DFT results

Calculations on a neutral germanium antisite on the platinum site (next to 2 Ge, 6 Pt and 2 Si) in ordered Pt2Ge0.25Si0.75 (space group C2/m) (24-atom supercell) with r²SCAN yield an average DOS within approximately ±0.4 eV of the Fermi level of 0.341 states/eV per atom.
With PBEsol, we obtain for the (100) face of PtNi6 intermetallic (space group C2/m) (thickness t = 5.0 Å) an average DOS within approximately ±0.2 eV of the Fermi level of 1.766 states/eV per atom, a degree of spin polarisation around E_F of -75.33 % and a maximum atom-resolved spin moment of 0.754 μB.
With vdW-DF-cx, we obtain for the (010) surface of Ga4As3Sb (space group Cm) (10.2 Å film) an electron affinity (EA) of 3.77 eV.
With PBEsol, we obtain for a neutral Lu vacancy in CsLuS2 (space group P63/mmc) (32-atom cell) an average outward displacement of the defect's nearest neighbors of 0.157 Å and a maximum host-atom displacement of 0.168 Å.
With PBE, we obtain for a neutral Te vacancy (next to 1 Ti and 2 Zr) in a sheet of TiZrPTe2 (20-atom cell) (remark: doubtful) a workfunction of 4.76 eV.
Calculations on substitutional germanium on the arsenic site (site 1 of 2) in ordered AlP0.6As0.4 (space group R3m) (1 of 8 replaced) with PBE+D3(BJ) (remark: doubtful: the moment doesn't fit the electron count, so bands are partly filled on this k-mesh) yield a net magnetic moment of the simulation cell (spin only) of 0.556 μB and a maximum atom-resolved spin moment of 0.242 μB.
Calculations on HfTiAg intermetallic (space group I4mm) with PET-OMat-S (machine-learned potential) (remark: without LO-TO splitting) yield a highest-frequency Γ mode without LO–TO splitting of 235 cm-1.
With HSE06, we obtain for a neutral vacant selenium site (next to 3 Sn) in a sheet of HfS4Se2Sn2 (27-atom supercell) (remark: doubtful) an electron affinity (EA) of 5.15 eV.
With r2SCAN+rVV10, we obtain for Rh an average DOS within approximately ±0.2 eV of the Fermi level of 1.204 states/eV per atom and an average Fermi velocity of 6.520 10⁵ m/s.
With PBE, we obtain for the (100) face of CrB-type SiSr (space group Cmcm) (thickness t = 7.2 Å) an average nearest-neighbor distance of 2.858 Å, a slab thickness between the outermost nuclei of 4.818 Å and a minimum distance between any two atoms of 2.416 Å.
With PBE, we obtain for W3Mn intermetallic (space group R-3m) a calculated band gap of 0.00 eV.
Calculations on the (110) face of CuIn4 intermetallic (space group Ccce) (thickness t = 5.4 Å) with LDA (remark: doubtful: it includes the strain energy of another functional's geometry) yield a surface energy σ of 0.62 J/m².
Calculations on ordered TiCl1.5Br1.5 (space group Pm) with PBE+D3(BJ) yield an average DOS within approximately ±0.4 eV of the Fermi level of 0.497 states/eV per atom and a maximum atom-resolved spin moment of 0.117 μB.
Calculations on the (100) face of FeGeNiSi (space group P21) (thickness t = 4.5 Å) with PBE (remark: doubtful: the gap is so narrow that the bands may be crossed or inverted) yield a calculated band gap of 0.05 eV.
With PET-OMat-S (machine-learned potential), we obtain for a neutral vacant lutetium site in CLaLuO (space group R3m) (supercell size: 28 atoms, reference: pure elements) an energy of formation of 5.35 eV.
Experimentally, HfCl4 (P2/c) has a formation enthalpy of -233.9 kcal/mol. Calculations on HfCl4 (hafnium chloride) (space group P2/c) with MACE-MPA-0+D3(BJ) (machine-learned potential) yield an E_form of -2.07 eV/atom.
Calculations on the neutral hydrogen interstitial in rocksalt NSc (space group Fm-3m) (32-atom supercell, Sc-rich conditions) with PET-OMat-S (machine-learned potential) yield an energy of formation of 0.85 eV.
Calculations on S substituting for C (next to 2 Cr, 3 Ti and 1 V) in Ti4VCrC4 (space group P-1) (1 in 12) with LDA yield an energy of substitution of 0.23 eV.
With MACE-MPA-0 (machine-learned potential), we obtain for Sb substituting for Mn in MnS (space group R-3m) (1 in 14) an energy of substitution of 1.63 eV.
Calculations on CdS3SeZn3 (space group Amm2) with PBE yield an average distance between Cd and its 4 nearest neighbours of 2.551 Å.
With PBE, we obtain for Ru5Pt (space group P-6m2) (under +1.5% of biaxial strain in the (0001) plane) a lattice parameter along the a axis of 2.776 Å and a unit-cell edge length c of 12.93 Å.
With LDA, we obtain for a sheet of Sb2STe2 (space group R3m) (2 layers) (remark: doubtful) an ionization potential (IP) of 4.51 eV.
Calculations on a sheet of 1T-FeCl2 (space group P-3m1) (1 layer) with rev-vdW-DF2 yield a cleaving energy of 0.24 J/m².
Calculations on the (101) face of Bi2O2Se (space group I4/mmm) (thickness t = 7.5 Å) with LDA yield an electron affinity (EA) of 3.48 eV.